Q: What does DFT (r2SCAN) give for CuPt2Ti2 (P4/mbm)?
A: The E_f is -0.67 eV per atom.

Task: estimate the DFT (r2SCAN) result for the 99Ru Mössbauer effect in Ru5Nb6Ta (Cmmm).
Answer: ⟨δ⟩ relative to Ru metal 0.02 mm/s

Q: What does DFT (r2SCAN) give for Mg5In6Sn (Immm)?
A: The DOS(E_F) is 0.38 per eV per atom.

Q: What does r²SCAN+rVV10 give for InSe2H (Cc)?
A: The CBM effective mass is 0.19 m_e.

Q: What does DFT (r2SCAN) give for NbW (Cmmm)?
A: The compression modulus is 244 GPa.

Q: What does DFT (r2SCAN) give for Zn2IrHf3 (P-3m1)?
A: The Im ε_inter at ħω = 0.5 eV is 45, the Im ε_inter at ħω = 0.75 eV is 37, the Im ε_inter at ħω = 1 eV is 41, the Im ε_inter at ħω = 1.25 eV is 32, the Im ε_inter at ħω = 1.5 eV is 30 and the Im ε_inter at ħω = 2 eV is 22.

Task: estimate the hybrid DFT (HSE06) result for SnNiLiO4 (Imma).
Answer: calculated minimum direct energy gap 2.38 eV and calculated SOC-corrected band gap 2.05 eV

Q: What does DFT (r2SCAN) give for GaZnCuMn (F-43m)?
A: The CIELAB lightness L* is 76, the CIELAB a* is -3, the CIE 1976 b* coordinate is 4 and the chroma (C*_ab) is 5.